Simulation summary

scheelite-type F4SrZn, Sr on the Zn site (Sr_Zn) by r2SCAN with HSE06 band edges -> emission width at 300 K (electron capture at charge +1) 1.04 eV
C (space group Fd-3m), Si on C's site next to Sn on C's site by DFT-r2SCAN -> lowest energy found relative to the nearest pair (charge 0, 2.52 Å apart) -3.76 eV, lowest energy found relative to the nearest pair (charge 0, 2.95 Å apart) -3.82 eV, lowest energy found relative to the nearest pair (charge 0, 3.56 Å apart) -3.52 eV